Simulation summary

## Ir(acac)(CO)$_2$ adsorbed on O-precovered Ir(211) (7.7 O/nm²), 1.82 nm² cell, acac: acetylacetonate
rev-vdW-DF2 results
remark: an adsorbed state may be short-lived; it may split as it lands
nearest-neighbor distance from adsorbate Ir to surface Ir: 2.65 Å
d(O_ads–Ir_surf), shortest: 2.10 Å
d(C_ads–Ir_surf), shortest: 1.99 Å
max. C-C bond length (adsorbate): 1.50 Å
maximum C-O bond length within the adsorbate: 1.27 Å
intra-adsorbate Ir–O bond length: 2.14 Å